First-principles data

r2SCAN+rVV10 predicts that Cu2CdGeTe2S2 (No. 5) has a formation enthalpy of -0.34 eV per atom.

DFT (r2SCAN) gives InGaO2 (No. 46) a density of 6.13 g/cm^3, a formation energy ΔE_cp relative to the most competing phases of 155 meV per atom and a cohesive energy E_c of 4.27 eV per atom.

a calculation of effective masses (r2SCAN on HSE06's structure, without spin-orbit coupling) gives Mg3ZnO4 (No. 221) a splitting between the spin-up and spin-down conduction band minima of 0.00 eV, an energy separation to the next conduction band at the CBM of 3.96 eV, a minimum energy spacing between the highest and second-highest valence bands near the band edge of 0.00 eV, a hole effective mass in the lightest direction of 0.92 m0, a hole effective mass in the heaviest direction of 0.92 m0 and a depth of the highest opposite-spin valence state below the valence band maximum of 0.00 eV.

the study of doping limits (r2SCAN, against HSE06's band edges) gives Mg2SnGeP4 (No. 82) an E_CBM − E_pin for n-type doping of 0.40 eV, a p-type pinning energy relative to the VBM of 0.65 eV and a min(n-type doping limit below CBM, p-type doping limit above VBM) of 0.40 eV.

r2SCAN+rVV10 gives Y2SnSb (No. 63) a net magnetization of 0.00 Bohr magnetons per atom.

DFT (r2SCAN) predicts that the (110) surface of Sr2RuNbO6 (I4/m) has a surface formation energy of 1.31 J/m2.

GW (G0W0@r2SCAN) gives zinc-blende BeS (F-43m) a computed energy band gap of 4.87 eV. As measured, it has a band gap of 5.5 eV.

DFT (r2SCAN) predicts that the (103) surface of Fe3Co2 (I4/mmm) has an E_vac − E_F of 4.37 eV.

DFT (r2SCAN) gives Pd6Ag3Sb (No. 11) a formation enthalpy of -0.20 eV per atom.

RPBE gives the (001) surface of TiRhAl5 (P4/mmm) an energy of adsorption of CO (GGA-RPBE) of -1.21 eV.

DFT (r2SCAN) predicts that a La2MgIrO6(011) slab (No. 14) has a surface formation energy of 1.53 J/m2.

r2SCAN+rVV10 predicts that C2H2N6 (No. 14) has a lattice energy of 148.1 kJ/mol.